Simulation summary

- Ge₂As₂Te₅ (space group No. 164): optB86b-vdW density 6.26 g/cm³, E_hull (compound itself excluded from the hull) 9 meV per atom; vs experiment: density = 6.3 g/cm³ (trigonal, X-ray density)
- Al₃Si₅P₂ (space group No. 119): r2SCAN density 2.25 g/cm³, cohesion energy 4.31 eV atom⁻¹, DOS at EF 0.093 per eV per atom
- silver antimony sulfide (space group No. 5): r2SCAN average effective mass of the heavier carrier 0.63 m_0
- Cd₃PI₂Br (space group No. 6): HSE06 with spin-orbit coupling proportion of conduction band edge spin polarization along one axis, HSE06 hybrid functional 71 %, spin splitting at the bottom of the conduction band with the HSE06 hybrid functional 4 meV, HSE06 band-gap energy (SOC included) 2.10 eV, fraction of the valence-band-edge spin texture along a single axis (HSE06) 88 %, HSE06 spin-splitting energy ΔE at the VBM 0.000 meV, Rashba parameter at the conduction band minimum (HSE06) 0.24 eV Å